- amorphous indium gallium zinc oxide with an atomic ratio of In:Ga:Zn = 3:2:1, O atom (bonded to 2 In and 1 Ga at 1.85 to 2.19 Å), non-defective cell, melt-quench realization 6: r²SCAN (remark: such values missed their lab check; a learned potential made the glass) C_Q (e²qQ/h) of ¹⁷O 4.69 MHz, quadrupolar asymmetry parameter ηQ 0.89